DFT results

| Crystal | Symmetry | System | Theory | Remark | Spin-summed Fermi surface area [Å⁻²] | ⟨vF⟩ [×10⁵ m/s] | Density of states at the Fermi level [states/(eV atom)] |
|---|---|---|---|---|---|---|---|
| Rh3Nb | No. 194 | - | DFT-HSE06 | not checked against measurements | 32.1 | 6.59 | 0.470 |
| CrB-type HfAl | Cmcm | - | LAK | not checked against measurements | 24.4 | 6.28 | 0.492 |
| D022 vanadium trialuminide | No. 139 | D022 structure | DFT-PBEsol | not checked against measurements | 4.44 | 2.57 | 0.248 |
| D022 Al3Ta | I4/mmm | D022 structure | TASK | not checked against measurements | 4.81 | 4.92 | 0.157 |
| Be2Zr | No. 191 | - | DFT-PBEsol | not checked against measurements; the lattice has imaginary phonons at 295 K in one or more functionals | 31.3 | 4.35 | 0.613 |
| Rh2As | No. 225 | - | r²SCAN + spin-orbit coupling | not checked against measurements | 29.4 | 8.32 | 0.343 |
| InCd3 | No. 221 | - | TASK | not checked against measurements; the lattice has imaginary phonons at 295 K in one or more functionals | 35.6 | 17.0 | 0.304 |
| Au3In | Pmmn | with the a axis shorter than b | DFT-r2SCAN | not checked against measurements | 32.5 | 13.4 | 0.288 |
| V2AlC MAX phase | P63/mmc | - | DFT-HSE06 | not checked against measurements; this method has a lower state, which isn't used | 26.6 | 4.87 | 0.489 |
| GaCuZr | No. 194 | - | r²SCAN + spin-orbit coupling | not checked against measurements; the lattice has imaginary phonons at 295 K in one or more functionals | 28.1 | 4.46 | 0.769 |
| LiIrIn2 | Fm-3m | - | r²SCAN + spin-orbit coupling | not checked against measurements | 30.1 | 9.18 | 0.362 |
| PtCd | P4/mmm | - | RPBE | not checked against measurements | 25.9 | 11.2 | 0.289 |
| bcc vanadium metal | - | - | DFT-HSE06 | not checked against measurements; this method has a lower state, which isn't used | 85.2 | 5.86 | 1.31 |
| D023 zirconium trialuminide | No. 139 | D023 structure | RPBE | not checked against measurements | 15.6 | 7.23 | 0.262 |
| AlB2-type NbB2 | P6/mmm | - | DFT-PBEsol | not checked against measurements | 50.7 | 8.96 | 0.339 |
| BeCu | No. 221 | - | LAK | not checked against measurements | 48.1 | 12.2 | 0.235 |
| NaCl-type lutetium monosulfide | - | - | TASK | not checked against measurements | 32.5 | 11.2 | 0.381 |
| Al2Pt3Sr | No. 191 | - | RPBE | not checked against measurements; the lattice has imaginary phonons at 295 K in one or more functionals | 18.9 | 9.71 | 0.260 |
| niobium tin carbide MAX phase | No. 194 | - | DFT-PBEsol | not checked against measurements | 27.6 | 6.93 | 0.422 |
| Rh3Hf | No. 221 | - | r²SCAN + spin-orbit coupling | not checked against measurements | 40.8 | 5.60 | 0.804 |
| InRuSc2 | No. 123 | - | DFT-r2SCAN | not checked against measurements | 16.9 | 6.93 | 0.307 |
| A15 SnMo3 | - | - | DFT-r2SCAN | not checked against measurements | 31.1 | 5.83 | 0.559 |
| Rh3LuB2 | No. 191 | - | DFT-PBEsol | not checked against measurements | 24.5 | 6.14 | 0.351 |
| face-centered cubic elemental lead | - | - | DFT-HSE06 | not checked against measurements; the lattice has imaginary phonons at 295 K in one or more functionals | 37.6 | 16.1 | 0.461 |
| Al3Ru2 | No. 139 | - | r²SCAN + spin-orbit coupling | not checked against measurements | 17.7 | 6.55 | 0.234 |
| ThCr2Si2-type Ir2YSi2 | - | - | LAK | not checked against measurements | 17.8 | 7.09 | 0.358 |
| C49 HfSi2 | Cmcm | - | DFT-PBEsol | not checked against measurements | 13.5 | 6.82 | 0.214 |
| alpha-Ti | P63/mmc | - | RPBE | not checked against measurements; the lattice has imaginary phonons at 295 K in one or more functionals | 25.8 | 3.36 | 0.944 |
| Ga3Ni2 | No. 164 | - | TASK | not checked against measurements | 22.7 | 8.89 | 0.245 |
| hexagonal rhenium diboride | - | - | r²SCAN + spin-orbit coupling | not checked against measurements | 27.6 | 8.47 | 0.200 |
| Mo3B2 | No. 127 | - | DFT-PBEsol | not checked against measurements | 34.7 | 5.78 | 0.472 |